Simulation summary

At the DFT-PBE level, MgZnAl4O8 (Cm) (+0.75% biaxial strain in the (001) plane) shows a CBM effective mass of 0.34 mₑ. At the DFT-PBE level, WTaSe3Te (P3m1) (+1.2% biaxial strain in the (0001) plane) shows a calculated Eg of 0.00 eV. According to DFT-HSE06, zinc-blende SiGe (F-43m) (+2% uniaxial strain along [111], other dimensions held) has a calculated minimum vertical band gap of 2.223 eV. According to DFT-PBEsol, tetragonal TiVCu3In3 (P4mm) has a unit cell dimension a of 4.244 angstrom, a c of 7.082 angstrom, a theoretical density of 8.251 g/cm3 and an average nearest-neighbor distance of 2.631 angstrom.